Computed values

Q: What does r2SCAN meta-GGA give for 3C-SiC (F-43m) with Ti on 6.25% of the C sites (3.0×10²¹ cm⁻³) (periodic array of neutral dopants, at the undoped r2SCAN lattice, site symmetry 3m) (remark: not checked against measurements)?
A: The mean NN distance dNN of Ti is 2.333 Å, the minimum nearest-neighbour distance of Ti is 2.241 Å, the maximum nearest-neighbor (NN) distance d_max of Ti is 2.711 Å, the Ti offset from the regular lattice position is 1.10 Å, the mean bond distance between the atom to be replaced and its first neighbours in the perfect host crystal is 1.887 Å and the direction-averaged linear strain of the lattice at zero stress is 1.355 %.